Calculated properties

| compound | system | functional | Bader charge on the reacting O atom in the transition state [e] | Bader charge on the reacting H atom in the transition state [e] | Bader charge on the reacting Mn atom in the transition state [e] |
|---|---|---|---|---|---|
| OH-terminated α-cristobalite SiO2(101), 4.9 single SiOH/nm² | reaction O-H* + MnCp2 → O-Mn(C5H5)* + CpH (first ligand exchange), 1.63 nm² supercell | r²SCAN+rVV10 | -1.51 | 0.45 | 1.35 |